Simulation summary

MgZnSe2 in P3m1, no. 156, at p = 1.5 GPa by DFT-r2SCAN -> length of lattice vector a 4.065 Å, length of lattice vector c 6.671 Å, crystallographic density Dx 4.308 g cm⁻³, mean NN distance 2.465 Å, shortest Se–X distance (X in the first shell) 2.438 Å, largest Se–ligand distance in the first coordination shell 2.559 Å